Calculated properties

According to r2SCAN+rVV10//rev-vdW-DF2, CH4 adsorbed on Al-terminated γ-TiAl(110) precovered with 4.4 Al(CH3) per nm² (1.37 nm² cell) (remark: the same calculation in rev-vdW-DF2 missed its lab check on clean surfaces; the slab's lower magnetic state isn't used) has an adsorption energy, with more negative values meaning stronger binding of -0.15 eV and an E_ads − E_ads(clean surface), positive if weaker of -0.03 eV.
At the optB88-vdW//rev-vdW-DF2 level, CH2CCHCHCHCCH/Rh(100) (remark: the same calculation in rev-vdW-DF2 missed its lab check) shows an adsorption energy, with more negative values meaning stronger binding of -6.22 eV and a formation energy w.r.t. CH4(g) + H2(g) of 5.28 eV.
At the rev-vdW-DF2 level, Al(CH3)2Cl adsorbed on Al-terminated θ-CuAl2(001) precovered with 1.1 iPr-amd per nm² (1.83 nm² cell, iPr-amd: N,N'-diisopropylacetamidinate) (remark: this method missed its lab check on clean surfaces) shows an adsorption energy, with more negative values meaning stronger binding of -1.36 eV.
At the HSE06-D3//r2SCAN+rVV10 level, α-cristobalite SiO2(101) with 4.9 NH2 per nm² and adsorbed ZrCl4 (coverage 0.61 per nm², intact) (remark: not checked against measurements; the surface is metastable, as it has a lower form) shows an E_ad (negative values indicate attraction to the surface) of -1.79 eV.
At the rev-vdW-DF2 level, the IrCl(CO)3 adsorbate on the IrAl(110) slab with mixed Al–Ir termination and a pre-existing adlayer of 3.9 C2H5 units per nm² (1.02 nm² cell) (remark: this method missed its lab check on clean surfaces) shows an adsorption energy, with more negative values meaning stronger binding of -2.91 eV.
According to RPBE//rev-vdW-DF2, WO2 adsorbed on Si-terminated tetragonal WSi2(112) precovered with 16.9 Si per nm² (1.24 nm² cell) (remark: the same calculation in rev-vdW-DF2 missed its lab check on clean surfaces; the surface itself rearranges; an adsorbed state may be short-lived; the layer has a lower arrangement that the search missed) has an adsorption energy, with more negative values meaning stronger binding of -3.66 eV.
According to r2SCAN+rVV10, (CH3C5H4)Pt(CH3)3 adsorbed on a bare Pd(111) slab (coverage 0.95 per nm², intact) (remark: this method missed its lab check) has an E_ad (negative values indicate attraction to the surface) of -1.60 eV.
At the r2SCAN+rVV10//rev-vdW-DF2 level, the Si2Cl6 adsorbate on the silicon-terminated (10-12) face of NbSi2 already covered by 13.7 additional silicon atoms per square nanometer (1.53 nm² cell) (remark: the same calculation in rev-vdW-DF2 missed its lab check on clean surfaces; the layer has a lower arrangement that the search missed) shows an adsorption energy, with more negative values meaning stronger binding of -0.60 eV and an E_ads − E_ads(clean surface), positive if weaker of -0.05 eV.